First-principles data

1. FeRh4In5 [P4/mmm]: GGA-PBEsol electronic density of states near the Fermi level (within about 0.2 eV) 0.647 states/eV per atom, spin polarization near the Fermi level -37.19 %, maximum site-projected spin moment 2.149 μB
2. SnHgZr₂ [P4/mmm, no. 123]: r²SCAN mean atomic volume 21.6 A^3/atom
3. MoWTa₂N₄ [P3m1, no. 156]: PET-OMAD-S (machine-learned potential) bulk modulus 338 GPa
4. TaAgLi₂SeS₃ [Cc, no. 9]: GGA-PBEsol m_h* (harmonic average over directions) 1.201 m₀, total energy with respect to the Cm configuration with 100% unlike-atom pairs 144.8 meV per atom
5. A15 Nb₃Sb, -2% uniaxial strain along [001]: r²SCAN calculated bandgap energy 0.00 eV; vs expt.: unstrained Nb3Sb (A15, Pm-3n): band gap = 0 eV (a metal, no gap)
6. C₃N [Cmmm, no. 65]: LAK (remark: doubtful: it includes the strain energy of another functional's geometry) heat of formation -0.12 eV atom⁻¹
7. ZnCd3TeSe3 [R3m]: MACE-MPA-0 (machine-learned potential) bulk modulus 42 GPa
8. Ag₂CaGeS₄ [I-42m, no. 121], -1.5% uniaxial strain along [001]: GGA-PBEsol mean atomic volume 20.6 A^3/atom